DFT results

compound; space group; system; theory; remark; result
zincblende zinc(II) selenide; F-43m, no. 216; selenium-on-zinc antisite (Se_Zn), charge 0, atom: Se with 3 Zn at 2.37 to 2.38 Å, 3.3 Å from the defect; r2SCAN ΔSCF; such values missed their lab check, which had only other elements; "Se 3d core-level shift relative to the perfect crystal -0.83 eV; initial-state contribution to the Se 3d core-level shift relative to the perfect crystal -0.89 eV; final-state term of the Se 3d CLS (referenced to the defect-free bulk) 0.06 eV"
1L WSe2 covered by amorphous HfO2; -; "Se atom (bonded to 3 W at 2.52 to 2.53 Å; 3.0 Å from the defect's centre; 1.5 Å into the monolayer WSe2 from the interface) at an O dangling bond (backed by one Hf) (charge -1; 1.0 Å into the amorphous HfO2 from the interface) in a stack"; HSE06 ΔSCF on HSE06+D3(BJ) geometries; "atoms' shifts narrowly missed their lab check; one small model of the interface"; chemical shift of the Se 3d line relative to its mean in defect-free monolayer WSe2 -0.32 eV